Simulation summary

r2SCAN+D3(BJ) gives SnBrI3 (space group P21) (at 1 GPa) (remark: doubtful) an atomic volume of 40.1 Å³ per atom.